First-principles data

1. aqueous cleavage of the Si-O bond of Si(OH)2-O in the ring Si(OH)2O(Si(OH)2O)2 (a cluster model of strained SiO2) by HF, plus 3 explicit H2O, etchant conc. 1 M, proceeding associatively: ωB97M-V/SMD//B3LYP-D4 (remark: this method missed its lab check) Δ‡G at 25 °C (greatest increase from the reactants or any preceding local minimum) 45.8 kJ/mol, log10 k (Eyring, per bond, k in s⁻¹, 25 °C, 1 M etchant) 4.8, log_10 of the per-bond second-order Eyring rate constant (M⁻¹ s⁻¹) at 25 °C in the dilute limit 4.8
2. Σ19 (116)[1-10] symmetric tilt grain boundary in bcc Ta: r2SCAN (remark: this method missed its lab check) GBE 1.442 J m⁻², excess volume per area, ΔV/A 0.07 Å